| Formula | Space group | Case | Theory | Remark | Result | experimental value |
|---|---|---|---|---|---|---|
| Mo2AgLuO8 | #164 | - | r2SCAN+rVV10 | - | ΔHf -2.27 eV atom⁻¹ | - |
| Bi2Sc2Rb2Te | #139 | - | PET-OMat-S (machine-learned potential) | - | ΔHf -0.60 eV atom⁻¹ | - |
| NiPtRu2N | #123 | under 10 GPa pressure | PBEsol | - | theoretical band gap 0.00 eV | - |
| Al4Ru5W | #123 | under 5 GPa pressure | r2SCAN | - | density of states within about 0.2 eV of the Fermi energy 0.686 states/eV per atom | - |
| PdFeS2 | #187 | uniaxially strained by -3% along [0001] | LDA | - | volume per atom 14.1 Å³ per atom | - |
| NbCr3C2N2 | C2/m | - | PET-OMat-S (machine-learned potential) | without LO-TO splitting | top zone-centre optical mode 681 cm^-1 | - |
| Mg2CuF8 | C2/m | - | r2SCAN | - | ΔHf -2.58 eV atom⁻¹ | - |
| bismuth(III) selenide | #56 | - | CAM-B3LYP | - | theoretical minimum direct band gap 4.286 eV | Bi2Se3 (tetradymite, R-3m): band gap = 0.27 eV (298 K) |